First-principles data

crystal  space group  case  method  remark  result
MgSnF6  P4/mmm, No. 123  -  GAM  -  calculated E_g 0.00 eV
Ta2VPd9  P4/mmm, No. 123  neutral Pd-on-Ta antisite, vs. pure elements, 24 atoms/cell  vdW-DF2  not the ground state; doubtful: it includes the strain energy of another functional's geometry  defect formation energy -0.59 eV
Ta2Co3Cu3(010) slab  Cm, No. 8  d_slab = 3.6 Å  GGA-PBEsol  -  surface energy 2.52 J m⁻²
SrS2O6  R3, No. 146  nanosheet, N = 4 layers  rVV10  -  cleavage energy 0.14 J m⁻²
Mg8Ga  I4/mmm, No. 139  Cd dopant on a Ga site, sublattice concentration 1/8  r²SCAN  -  DOS within ~0.4 eV of E_F 0.371 states/eV per atom
Ba3TaSn2O9  P4/mmm, No. 123  neutral Ta self-interstitial, 30-site supercell  r²SCAN  -  DOS within ~0.4 eV of E_F 0.070 states/eV per atom
Ni3In  Pm-3m  (311) surface, 4.4 Å film  GGA-PBEsol  -  surface energy 1.74 J m⁻²
MoAl4  Cm, No. 8  Bi dopant on an Al site (site 4 of 7), sublattice concentration 1/24  r²SCAN  -  substitution energy 1.44 eV